DFT results

Formula	Case	Method	Result
gaseous NbFCl3⁺	singlet, cation of: trichlorofluoroniobium	ωB97X-D3(BJ)	Hirshfeld charge on the Nb atom 1.00 e; Hirshfeld charge on the F atom -0.13 e; Hirshfeld charge on each Cl atom 0.04 e
gaseous NbCl2	name: niobium dichloride	ωB97X-D3(BJ)	Hirshfeld charge on the Nb atom 0.48 e; Hirshfeld charge on each Cl atom -0.24 e; Hirshfeld spin population on the Nb atom 2.93; Hirshfeld spin population on each Cl atom 0.03